HSE run on La2O18Te6W [P3c1] finished: computed monolayer band gap = 3.83 eV